Simulation summary

Compound; Symmetry; Method; Result
C8H16F4O2Te; P-1; r²SCAN+rVV10 shifted to the HSE06 gap; "refractive index n (λ → ∞) 1.59; clamped-ion dielectric permittivity ε(∞) 2.54; refractive index n (λ = 589 nm) 1.61; optical birefringence (λ → ∞) 0.060; 589 nm birefringence 0.066; Abbe no. 53"
rhombohedral Ca4N2ClF; R-3m, no. 166; r²SCAN shifted to the HSE06 gap; "refractive index n (λ → ∞) 2.04; clamped-ion dielectric permittivity ε(∞) 4.15; refractive index n (λ = 589 nm) 2.13; optical birefringence (λ → ∞) 0.013; 589 nm birefringence 0.008; Abbe no. 14"
tetragonal VNbCu6Se8; P-42m, no. 111; r²SCAN shifted to the HSE06 gap; "refractive index n (λ → ∞) 2.76; clamped-ion dielectric permittivity ε(∞) 7.62; refractive index n (λ = 589 nm) 3.23; optical birefringence (λ → ∞) 0.003; 589 nm birefringence 0.017; photon energy at which the direct absorption coefficient reaches 1 μm⁻¹ 2.29 eV"
monoclinic Pr4Na2O2Cl9; P21/m, no. 11; r²SCAN shifted to the HSE06 gap; "refractive index n (λ → ∞) 1.95; clamped-ion dielectric permittivity ε(∞) 3.81; refractive index n (λ = 589 nm) 2.08; optical birefringence (λ → ∞) 0.206; 589 nm birefringence 0.705; photon energy at which the direct absorption coefficient reaches 1 μm⁻¹ 1.33 eV"
trigonal MoNaCsBr6; P312, no. 149; r²SCAN+U+rVV10 shifted to the HSE06 gap; "refractive index n (λ → ∞) 1.90; clamped-ion dielectric permittivity ε(∞) 3.61; refractive index n (λ = 589 nm) 2.04; optical birefringence (λ → ∞) 0.033; 589 nm birefringence 0.194; photon energy at which the direct absorption coefficient reaches 1 μm⁻¹ 1.46 eV"
triclinic C24H36CoN2O8; P1, no. 1; r²SCAN+rVV10 shifted to the HSE06 gap; "refractive index n (λ → ∞) 1.57; clamped-ion dielectric permittivity ε(∞) 2.48; refractive index n (λ = 589 nm) 1.59; optical birefringence (λ → ∞) 0.057; 589 nm birefringence 0.061; Abbe no. 63"
trigonal CrTbTeO6; P-31c, no. 163; r²SCAN+U shifted to the HSE06 gap; "refractive index n (λ → ∞) 1.94; clamped-ion dielectric permittivity ε(∞) 3.75; refractive index n (λ = 589 nm) 1.97; optical birefringence (λ → ∞) 0.080; 589 nm birefringence 0.089; Abbe no. 40"
cubic SrZrO3; Pm-3m; r²SCAN shifted to the HSE06 gap; "refractive index n (λ → ∞) 1.97; clamped-ion dielectric permittivity ε(∞) 3.87; refractive index n (λ = 589 nm) 2.00; Abbe no. 38; photon energy at which the direct absorption coefficient reaches 1 μm⁻¹ 5.30 eV; calculated blueshift of the absorption onset from the bandgap 0.43 eV"